First-principles data

Task: estimate the HSE06 on r2SCAN geometries result for an O atom (bonded to 3 Ga at 1.88 to 2.02 Å) in amorphous Ga2O3 (pristine, quenched model 1) (remark: such values missed their lab check; a learned potential made the glass).
Answer: NQCC C_Q for ¹⁷O 4.73 MHz

Task: estimate the harmonic transition-state theory on RPBE//rev-vdW-DF2 result for the reaction SiHI* → SiH* + I* on Si-terminated ZrSi2(021) (axes c < a < b).
Answer: base-10 logarithm of the forward reaction rate constant in s⁻¹ at 200 °C 9.1, base-10 logarithm of the forward reaction rate constant in s⁻¹ at 300 °C 9.7, base-10 logarithm of the forward reaction rate constant in s⁻¹ at 400 °C 10.1 and log₁₀(k_−1/s⁻¹), reverse step, per site with θ = 1 for each reacting adsorbate, T = 300 °C 3.1

Q: What does HSE06 hybrid DFT give for H interstitial in amorphous In-Zn-O (In:Zn = 5:1) (simulation cell of 174 atoms, sample ID 5, Fermi level at the conduction band bottom, energies vs. ½H2) (remark: a learned potential made the glass; the activation energy is too high, to judge by measurements)?
A: The formation energy of the most stable site plus percolation barrier for migration, charge +1 is -0.24 eV.

Q: What does HSE06 (relaxed in HSE06) give for the N_O defect in amorphous InGaZnO4 with a low mass density of 5.24 g cm⁻³ (oxygen position formerly bound to one zinc (2.00 Å) and two indium atoms (2.04, 2.05 Å)) (remark: a learned potential made the glass; not checked against measurements, and a related check on crystals missed; one site in one model)?
A: The (+1/0) CTL below the CBM is 0.58 eV, the (0/-1) CTL below the CBM is 0.86 eV, the (+1/-1) CTL above the VBM is 1.76 eV, the (+1/0) CTL above the VBM is 1.90 eV and the (0/-1) CTL above the VBM is 1.62 eV.

Q: What does transition-state theory with Eckart tunneling on ωB97M-V//ωB97X-D3(BJ) give for the protonolysis reaction BBr3(g) + HI(g) → BBr2I(g) + HBr(g) (remark: this method missed its lab check on rates)?
A: The high-pressure-limit log₁₀(reaction efficiency per collision) at 100 °C is -17.2, the high-pressure-limit log₁₀(reaction efficiency per collision) at 200 °C is -14.3, the high-pressure-limit log₁₀(reaction efficiency per collision) at 300 °C is -12.4 and the high-pressure-limit log₁₀(reaction efficiency per collision) at 400 °C is -11.0.

Q: What does r2SCAN-D4//ωB97X-D3(BJ) give for the gas-phase dissociative ionization e⁻ + SiEtCl2 → SiEtCl + Cl⁺ + 2 e⁻ (remark: not checked against measurements)?
A: The thermodynamic energy threshold E_thr at 0 K is 16.73 eV.

Task: estimate the r2SCAN meta-GGA result for Y-substituted wurtzite AlN (25% of all cation sites) with substitution limited to every second c-plane cation layer (Al36Y12N48 supercell, cell shape and volume relaxed to zero stress).
Answer: open-circuit longitudinal sound velocity along the c axis 8.77 km/s

Q: What does B3LYP-D4/C-PCM give for Si–O bond cleavage in Si(OSiH3)2F-OSiH3 (SiO2 cluster model) by OH⁻ and N(CH3)4⁺ in aqueous solution (3 more waters included explicitly, 1 mol dm⁻³ etchant with its components already associated, proceeds associatively) (remark: this method missed its lab check)?
A: The free energy rise between the two structures that determine the ωB97M-V barrier (25 °C) is 38.6 kJ/mol.

Task: estimate the ωB97M(2)//PBE0-D3(BJ) result for the gas-phase reaction SiH2(NMe2)2 + HF → SiHF(NMe2)2 + H2.
Answer: ΔH(298 K) of reaction -150.6 kJ/mol

Q: What does r2SCAN+rVV10 give for a vacuum-separated ZrO2 (001) slab containing 8 cation planes and constructed from the tetragonal structure (space group P42/nmc) (Miller indices referred to a 3.6 × 3.6 × 5.2 Å cell, clean surface) (remark: the same calculation in HSE06 missed its lab check; the k-mesh can miss a band edge)?
A: The ionization energy from the bulk VBM averaged over both surfaces is 8.15 eV.

Task: estimate the r2SCAN meta-GGA result for O-deficient site (V_O) with 2 H added, close to the a-Al2O3/a-InGaZn4O7 interface (in the amorphous Al2O3, 0.2 Å away from interface 1) (remark: one site in one model; not checked against measurements).
Answer: −ΔE for the capture of 2 free H atoms, with q = 0 before and after capture 4.83 eV

Q: What does HSE06//r2SCAN+rVV10 give for a single Ag adatom on bare GaN(10-10) (remark: the same calculation in r2SCAN+rVV10 missed its lab check on barriers)?
A: The surface migration energy by the hopping mechanism, easiest direction is 0.408 eV and the hopping diffusion barrier along the second easiest direction is 0.564 eV.

Task: estimate the HSE06 hybrid DFT result for P on O's site in MgO (space group Fm-3m) (in its lowest form at each charge) (remark: not checked against measurements).
Answer: (+1/0) CTL above the VBM 2.17 eV, pressure dependence of the (+1/0) level above EV, d(ET − EV)/dP 12 meV/GPa and d(EC − ET)/dp, +1/0 level 53 meV/GPa

Task: estimate the r2SCAN+rVV10 result for a vacuum-separated Hf0.5Zr0.5O2 (001) slab containing 6 cation planes and constructed from the non-centrosymmetric orthorhombic structure (space group Pca2_1) (c-axis polarization, alternating hafnium and zirconium planes, uptake of 1 H2O per face, negative face gaining 1 H⁺ from the positive face, both per 26 Å² cell) (remark: not checked against measurements; sensitive to the arrangement of H).
Answer: vacuum level step across the film (positive-polarization side minus negative-polarization side) 1.08 eV

Q: What does DFT (PBEsol) give for the band of the S-C stretch of CH2 bonded to C and S (mixed with the skeletal bend at Mo bonded to 10 Mo and S; one mode per cell) at the reacting site after the step EtSH → SEt* + H* (EtSH dissociates at a bond to H) on clean Mo(110) (1.1 nm² per periodic cell) (remark: such values missed their lab check in r2SCAN+rVV10; the product may have lower forms)?
A: The ω_harm is 609 cm-1.

Q: What does r2SCAN+rVV10 give for the reaction Si-C + NH3 → Si-NH2 + H-C of one molecule with one Si-C bond in H-containing amorphous SiOCN (11 at.% H, simulated as Si40O40N18C10H14) (at one 1.86 Å bond picked as typical, with the attacked Si bonded to 2 O, 1 N and 1 C, and the leaving C to 2 H and 2 Si at angles of 109°, 110° and 112° to the bond, at the transition state) (remark: the glass is a bond-switching model)?
A: The net atomic charge on the attacked Si (Bader) is 3.12 e, the AIM charge on the departing carbon atom is -1.18 e, the AIM charge on the nitrogen atom from the reactant molecule is -1.52 e and the Bader charge on the transferred H atom is 0.43 e.